[r2SCAN] Ti4PtN2 (space group Cmcm): ε1 at 633 nm = -2.2, dielectric loss factor ε″ at 633 nm wavelength = 20
[r2SCAN] Cu4Zn2Ga3 (space group C2/m): ε1 at 633 nm = -11, dielectric loss factor ε″ at 633 nm wavelength = 18
[r2SCAN+rVV10] ZrTiTe4 (space group C2/m): ε1 at 633 nm = 2.4, dielectric loss factor ε″ at 633 nm wavelength = 7.2
[r2SCAN] TiPd5Cu4 (space group P4/mmm): ε1 at 633 nm = -9.9, dielectric loss factor ε″ at 633 nm wavelength = 25
[r2SCAN] YScNiZn (space group F-43m): ε1 at 633 nm = 1.1, dielectric loss factor ε″ at 633 nm wavelength = 9.8
[r2SCAN] La8Cu2In (space group C2/m): ε1 at 633 nm = -11, dielectric loss factor ε″ at 633 nm wavelength = 23
[r2SCAN] YPt7 (space group Fm-3m): ε1 at 633 nm = -11, dielectric loss factor ε″ at 633 nm wavelength = 13
[r2SCAN+rVV10] Bi4SeS2 (space group R-3m): ε1 at 633 nm = 12, dielectric loss factor ε″ at 633 nm wavelength = 13
[r2SCAN] Sr4Pd2Ga3 (space group C2/m): ε1 at 633 nm = -8.2, dielectric loss factor ε″ at 633 nm wavelength = 11
[r2SCAN] YZr2Cu4Ge4 (space group Immm): ε1 at 633 nm = 9.4, dielectric loss factor ε″ at 633 nm wavelength = 22
[r2SCAN] Y2GaSn (space group P2_1/m): ε1 at 633 nm = 6.8, dielectric loss factor ε″ at 633 nm wavelength = 13
[r2SCAN] Zr3Al (space group I4/mmm): ε1 at 633 nm = -0.37, dielectric loss factor ε″ at 633 nm wavelength = 22
[r2SCAN] Sc4TaRu5 (space group P4/mmm): ε1 at 633 nm = 3.1, dielectric loss factor ε″ at 633 nm wavelength = 19
[r2SCAN] Fe4Pd5Cu (space group P4/mmm): ε1 at 633 nm = -6.5, dielectric loss factor ε″ at 633 nm wavelength = 23
[r2SCAN+rVV10] MoSb (space group P4/nmm): ε1 at 633 nm = 9.2, dielectric loss factor ε″ at 633 nm wavelength = 35
[r2SCAN] Y3Ir2PdAl3 (space group P-62m): ε1 at 633 nm = -2.3, dielectric loss factor ε″ at 633 nm wavelength = 13
[r2SCAN] Sr2PdAl3 (space group R-3m): ε1 at 633 nm = -9.6, dielectric loss factor ε″ at 633 nm wavelength = 14
[r2SCAN] Sc6RuIn2 (space group P-62m): ε1 at 633 nm = -0.17, dielectric loss factor ε″ at 633 nm wavelength = 12
[r2SCAN] MoNi (space group P21/m): ε1 at 633 nm = 3.0, dielectric loss factor ε″ at 633 nm wavelength = 34
[r2SCAN+rVV10] Cs3Ag2CdBr9 (space group P-3m1): ε1 at 633 nm = 0.53, dielectric loss factor ε″ at 633 nm wavelength = 1.4
[r2SCAN] Sc5Cu4Au (space group P4/mmm): ε1 at 633 nm = -3.2, dielectric loss factor ε″ at 633 nm wavelength = 6.5
[r2SCAN] MnCoNi2 (space group P4/mmm): ε1 at 633 nm = 3.7, dielectric loss factor ε″ at 633 nm wavelength = 19
[r2SCAN+rVV10] Y6PtTe5 (space group C2/m): ε1 at 633 nm = 3.9, dielectric loss factor ε″ at 633 nm wavelength = 6.3
[r2SCAN] Zr5CP3 (space group P6_3/mcm): ε1 at 633 nm = -0.25, dielectric loss factor ε″ at 633 nm wavelength = 22